Simulation summary

crystal & system & functional & remark & result \\
\hline
c-C(CHCH$_{3}$)CHCHCHCHCH/Ru(0001) & - & rev-vdW-DF2 & this method missed its lab check & formation energy (against CH4(g) and H2(g)) 4.89 eV \\
CCHC(C)O adsorbate on Mo(110) & - & r2SCAN+rVV10//rev-vdW-DF2 & the same calculation in rev-vdW-DF2 missed its lab check & formation energy (against CH4(g), H2O(g) and H2(g)) 4.08 eV \\
CH$_{3}$CH$_{2}$CH$_{2}$C adsorbed on the ScSi (010) face terminated by scandium and silicon (c axis shortest, b axis longest) & - & optB88-vdW//rev-vdW-DF2 & the same calculation in rev-vdW-DF2 missed its lab check; the program warned about an electronic state & formation energy (against CH4(g) and H2(g)) 2.98 eV \\
SiFI adsorbed on Si-terminated PtSi(011) (axes b < a < c) & - & optB88-vdW//rev-vdW-DF2 & the same calculation in rev-vdW-DF2 missed its lab check & formation energy (against HF(g), SiH4(g), HI(g) and H2(g)) -2.70 eV \\
cyclo[C(CHC)CHCHCHCH] adsorbed on Rh(111) precovered with 4.0 CO per nm² & in-plane cell area 1.01 nm² & rev-vdW-DF2 & this method missed its lab check on clean surfaces & formation energy (against CH4(g) and H2(g)) 5.86 eV; change in adsorption energy from the clean surface (positive if weaker) -0.19 eV \\
interstitial H near the interface of nitrided SiO2 on the polar faces of 4H-SiC & 1.2 Å into the amorphous SiO2 from interface 2, the C face, (000-1), of 4H-SiC against nitrided SiO2, bonded to 1 N at charge +1, bonded to 1 C at charge -1, Fermi level at the VBM of 4H-SiC, against H2 molecules & HSE06 hybrid DFT & one site in one model; its depth differs with its charge; not checked against measurements & formation energy (charge +1) -1.54 eV \\
O interstitial in amorphous Ga$_{2}$O$_{3}$ & site that forms a peroxide in charge state 0, with O–Ga bond lengths of 1.92 and 2.08 Å for one O and 1.89 and 2.10 Å for the other, E$_{F}$ at the CBM, referenced to ½O$_{2}$ & HSE06 hybrid DFT & a learned potential made the glass; not checked against measurements, and a related check on crystals missed; one site in one model & formation energy (charge 0) 1.34 eV \\
SiClCH3 adsorbed on Co(0001) & - & RPBE//rev-vdW-DF2 & the same calculation in rev-vdW-DF2 missed its lab check & formation energy (against CH4(g), SiH4(g), HCl(g) and H2(g)) -0.87 eV \\